Computed values

Q: What does r2SCAN shifted to the HSE06 gap give for LiZnPO4·H2O [Pna21]?
A: The onset of direct absorption at 1 per μm is 7.08 eV, the calculated onset above band gap is 0.86 eV, the onset of direct absorption at 10 per μm is 7.64 eV, the direct absorption at 589 nm is 0.00 per μm and the efficiency of an ideal solar cell 0.5 μm thick by direct absorption is 0.0 %.

Task: estimate the r2SCAN+rVV10 shifted to the HSE06 gap result for C2H6N4NaO4P [#15].
Answer: onset of direct absorption at 1 per μm 6.72 eV, calculated onset above band gap 0.25 eV, onset of direct absorption at 10 per μm 6.86 eV, direct absorption at 589 nm 0.00 per μm and efficiency of an ideal solar cell 0.5 μm thick by direct absorption 0.0 %

Q: What does r2SCAN+U shifted to the HSE06 gap give for K3CeNb2O8 [P-3m1]?
A: The onset of direct absorption at 1 per μm is 6.16 eV, the calculated onset above band gap is 2.84 eV, the onset of direct absorption at 10 per μm is 6.85 eV, the direct absorption at 589 nm is 0.00 per μm and the efficiency of an ideal solar cell 0.5 μm thick by direct absorption is 0.4 %.

Q: What does r2SCAN+U shifted to the HSE06 gap give for Mn2Nb2O7 [#12]?
A: The onset of direct absorption at 1 per μm is 3.71 eV, the calculated onset above band gap is 0.15 eV, the onset of direct absorption at 10 per μm is 3.75 eV, the direct absorption at 589 nm is 0.00 per μm and the efficiency of an ideal solar cell 0.5 μm thick by direct absorption is 0.5 %.

Task: estimate the r2SCAN shifted to the HSE06 gap result for Cs2RbRh3F12 [#166].
Answer: onset of direct absorption at 1 per μm 3.30 eV, calculated onset above band gap 0.06 eV, onset of direct absorption at 10 per μm 3.93 eV, direct absorption at 589 nm 0.00 per μm and efficiency of an ideal solar cell 0.5 μm thick by direct absorption 2.2 %

Task: estimate the r2SCAN shifted to the HSE06 gap result for KPH2S4 [#23].
Answer: onset of direct absorption at 1 per μm 3.92 eV, calculated onset above band gap 0.40 eV, onset of direct absorption at 10 per μm 4.49 eV, direct absorption at 589 nm 0.00 per μm and efficiency of an ideal solar cell 0.5 μm thick by direct absorption 0.1 %

Q: What does r2SCAN+U shifted to the HSE06 gap give for AcMnTeO6 [Cc]?
A: The onset of direct absorption at 1 per μm is 3.02 eV, the calculated onset above band gap is 0.14 eV, the onset of direct absorption at 10 per μm is 4.66 eV, the direct absorption at 589 nm is 0.00 per μm and the efficiency of an ideal solar cell 0.5 μm thick by direct absorption is 3.0 %.

Q: What does r2SCAN+U+rVV10 shifted to the HSE06 gap give for Cs3Mo2Cl9 [#194]?
A: The onset of direct absorption at 1 per μm is 3.87 eV, the calculated onset above band gap is 0.29 eV, the onset of direct absorption at 10 per μm is 4.41 eV, the direct absorption at 589 nm is 0.00 per μm and the efficiency of an ideal solar cell 0.5 μm thick by direct absorption is 0.2 %.

Q: What does r2SCAN shifted to the HSE06 gap give for SrBi2TiO6 [#146]?
A: The onset of direct absorption at 1 per μm is 4.08 eV, the calculated onset above band gap is 0.11 eV, the onset of direct absorption at 10 per μm is 4.09 eV, the direct absorption at 589 nm is 0.00 per μm and the efficiency of an ideal solar cell 0.5 μm thick by direct absorption is 0.0 %.

Task: estimate the r2SCAN shifted to the HSE06 gap+SOC result for Ra2BiTaO6 [C2/m].
Answer: onset of direct absorption at 1 per μm 3.08 eV, calculated onset above band gap 0.01 eV, onset of direct absorption at 10 per μm 3.68 eV, direct absorption at 589 nm 0.00 per μm and efficiency of an ideal solar cell 0.5 μm thick by direct absorption 3.6 %

Q: What does r2SCAN shifted to the HSE06 gap give for Li3AtCl2 [#44]?
A: The onset of direct absorption at 1 per μm is 4.51 eV, the calculated onset above band gap is 0.29 eV, the onset of direct absorption at 10 per μm is 5.55 eV, the direct absorption at 589 nm is 0.00 per μm and the efficiency of an ideal solar cell 0.5 μm thick by direct absorption is 0.0 %.

Task: estimate the r2SCAN shifted to the HSE06 gap result for Ca3EuCl4F4 [P4mm].
Answer: onset of direct absorption at 1 per μm 3.34 eV, calculated onset above band gap 0.10 eV, onset of direct absorption at 10 per μm 9.36 eV, direct absorption at 589 nm 0.00 per μm and efficiency of an ideal solar cell 0.5 μm thick by direct absorption 1.7 %

Task: estimate the r2SCAN+U shifted to the HSE06 gap result for KUSiO5 [#15].
Answer: onset of direct absorption at 1 per μm 4.94 eV, calculated onset above band gap 1.01 eV, onset of direct absorption at 10 per μm 5.18 eV, direct absorption at 589 nm 0.00 per μm and efficiency of an ideal solar cell 0.5 μm thick by direct absorption 0.0 %

Task: estimate the r2SCAN shifted to the HSE06 gap result for CdZnPdF6 [#163].
Answer: onset of direct absorption at 1 per μm 4.20 eV, calculated onset above band gap 0.04 eV, onset of direct absorption at 10 per μm 5.92 eV, direct absorption at 589 nm 0.00 per μm and efficiency of an ideal solar cell 0.5 μm thick by direct absorption 0.0 %

Task: estimate the r2SCAN+U shifted to the HSE06 gap result for LaUTiO6 [#163].
Answer: onset of direct absorption at 1 per μm 4.83 eV, calculated onset above band gap 1.49 eV, onset of direct absorption at 10 per μm 4.98 eV, direct absorption at 589 nm 0.00 per μm and efficiency of an ideal solar cell 0.5 μm thick by direct absorption 0.8 %

Task: estimate the r2SCAN+rVV10 shifted to the HSE06 gap result for C20H30N8O8 [P-1].
Answer: onset of direct absorption at 1 per μm 3.20 eV, calculated onset above band gap 0.08 eV, onset of direct absorption at 10 per μm 4.02 eV, direct absorption at 589 nm 0.00 per μm and efficiency of an ideal solar cell 0.5 μm thick by direct absorption 2.6 %

Task: estimate the r2SCAN+U shifted to the HSE06 gap result for ZnCrTi(PO4)3 [#161].
Answer: onset of direct absorption at 1 per μm 3.92 eV, calculated onset above band gap 0.13 eV, onset of direct absorption at 10 per μm 4.38 eV, direct absorption at 589 nm 0.00 per μm and efficiency of an ideal solar cell 0.5 μm thick by direct absorption 0.1 %

Task: estimate the r2SCAN shifted to the HSE06 gap result for SrPdF6 [#148].
Answer: onset of direct absorption at 1 per μm 4.63 eV, calculated onset above band gap 0.10 eV, onset of direct absorption at 10 per μm 4.87 eV, direct absorption at 589 nm 0.00 per μm and efficiency of an ideal solar cell 0.5 μm thick by direct absorption 0.0 %

Task: estimate the r2SCAN+rVV10 shifted to the HSE06 gap result for Cd(NO3)2·4H2O [#43].
Answer: onset of direct absorption at 1 per μm 5.76 eV, calculated onset above band gap 0.07 eV, onset of direct absorption at 10 per μm 6.78 eV, direct absorption at 589 nm 0.00 per μm and efficiency of an ideal solar cell 0.5 μm thick by direct absorption 0.0 %

Q: What does r2SCAN+rVV10 shifted to the HSE06 gap give for Na3TaSeS3 [#160]?
A: The onset of direct absorption at 1 per μm is 4.16 eV, the calculated onset above band gap is 0.10 eV, the onset of direct absorption at 10 per μm is 4.17 eV, the direct absorption at 589 nm is 0.00 per μm and the efficiency of an ideal solar cell 0.5 μm thick by direct absorption is 0.0 %.

Q: What does r2SCAN shifted to the HSE06 gap give for KSnVO5 [#15]?
A: The onset of direct absorption at 1 per μm is 4.39 eV, the calculated onset above band gap is 0.59 eV, the onset of direct absorption at 10 per μm is 4.80 eV, the direct absorption at 589 nm is 0.00 per μm and the efficiency of an ideal solar cell 0.5 μm thick by direct absorption is 0.0 %.

Q: What does r2SCAN+rVV10 shifted to the HSE06 gap give for Y2NICl2 [#12]?
A: The onset of direct absorption at 1 per μm is 3.12 eV, the calculated onset above band gap is 0.26 eV, the onset of direct absorption at 10 per μm is 4.06 eV, the direct absorption at 589 nm is 0.00 per μm and the efficiency of an ideal solar cell 0.5 μm thick by direct absorption is 3.1 %.

Q: What does r2SCAN shifted to the HSE06 gap give for FrAm(SO4)2 [P-1]?
A: The onset of direct absorption at 1 per μm is 3.49 eV, the calculated onset above band gap is 0.08 eV, the onset of direct absorption at 10 per μm is 5.86 eV, the direct absorption at 589 nm is 0.00 per μm and the efficiency of an ideal solar cell 0.5 μm thick by direct absorption is 0.8 %.

Task: estimate the r2SCAN shifted to the HSE06 gap result for LiHfO(PO4) [C2/c].
Answer: onset of direct absorption at 1 per μm 7.06 eV, calculated onset above band gap 0.29 eV, onset of direct absorption at 10 per μm 7.31 eV, direct absorption at 589 nm 0.00 per μm and efficiency of an ideal solar cell 0.5 μm thick by direct absorption 0.0 %

Q: What does r2SCAN shifted to the HSE06 gap give for CsTlCeF6 [#149]?
A: The onset of direct absorption at 1 per μm is 3.95 eV, the calculated onset above band gap is 0.24 eV, the onset of direct absorption at 10 per μm is 4.33 eV, the direct absorption at 589 nm is 0.00 per μm and the efficiency of an ideal solar cell 0.5 μm thick by direct absorption is 0.1 %.

Q: What does r2SCAN shifted to the HSE06 gap give for Li8ReO6 [#148]?
A: The onset of direct absorption at 1 per μm is 3.31 eV, the calculated onset above band gap is 0.14 eV, the onset of direct absorption at 10 per μm is 3.59 eV, the direct absorption at 589 nm is 0.00 per μm and the efficiency of an ideal solar cell 0.5 μm thick by direct absorption is 2.1 %.

Q: What does r2SCAN shifted to the HSE06 gap give for Rb3Lu(AsO4)2 [#164]?
A: The onset of direct absorption at 1 per μm is 6.46 eV, the calculated onset above band gap is 0.82 eV, the onset of direct absorption at 10 per μm is 6.92 eV, the direct absorption at 589 nm is 0.00 per μm and the efficiency of an ideal solar cell 0.5 μm thick by direct absorption is 0.0 %.

Q: What does r2SCAN+rVV10 shifted to the HSE06 gap give for TiP2O6F2 [P-3]?
A: The onset of direct absorption at 1 per μm is 5.05 eV, the calculated onset above band gap is 0.07 eV, the onset of direct absorption at 10 per μm is 5.11 eV, the direct absorption at 589 nm is 0.00 per μm and the efficiency of an ideal solar cell 0.5 μm thick by direct absorption is 0.0 %.

Task: estimate the r2SCAN shifted to the HSE06 gap result for K3La2YO6 [C2/m].
Answer: onset of direct absorption at 1 per μm 5.34 eV, calculated onset above band gap 0.10 eV, onset of direct absorption at 10 per μm 5.75 eV, direct absorption at 589 nm 0.00 per μm and efficiency of an ideal solar cell 0.5 μm thick by direct absorption 0.0 %

Task: estimate the r2SCAN+U+rVV10 shifted to the HSE06 gap result for K2Tl2CrCl6 [#12].
Answer: onset of direct absorption at 1 per μm 4.06 eV, calculated onset above band gap 0.92 eV, onset of direct absorption at 10 per μm 5.27 eV, direct absorption at 589 nm 0.00 per μm and efficiency of an ideal solar cell 0.5 μm thick by direct absorption 0.5 %

Q: What does r2SCAN+rVV10 shifted to the HSE06 gap give for Cs2CuH3 [#194]?
A: The onset of direct absorption at 1 per μm is 3.30 eV, the calculated onset above band gap is 0.36 eV, the onset of direct absorption at 10 per μm is 3.44 eV, the direct absorption at 589 nm is 0.00 per μm and the efficiency of an ideal solar cell 0.5 μm thick by direct absorption is 2.0 %.

Task: estimate the r2SCAN+rVV10 shifted to the HSE06 gap result for GeN2Br2 [#12].
Answer: onset of direct absorption at 1 per μm 3.59 eV, calculated onset above band gap 0.44 eV, onset of direct absorption at 10 per μm 3.83 eV, direct absorption at 589 nm 0.00 per μm and efficiency of an ideal solar cell 0.5 μm thick by direct absorption 0.8 %